Simulation summary

α-cristobalite SiO2(101) with 4.9 Q³ silanols/nm², O atom (in C8H14HfNO; bonded to C and Hf; accepting an H bond from O) of the adsorbed product of the step O-Hf(C5H5)(NMe2)2* + MeOH → O-Hf(C5H5)(NMe2)(OMe)* + HNMe2 (earlier: HfCp(NMe2)3 binds at O-H and loses NMe2 as HNMe2), adsorbed at an areal density of 0.61/nm²; r2SCAN on r2SCAN+rVV10 geometries (remark: the product may have lower forms); Bader charge of O (ground state) -1.21 e; Bader charge of O (with the core hole, counting its charge) -0.70 e; adsorbate's gain of Bader electrons with the core hole (which overstates the charge transfer) 0.12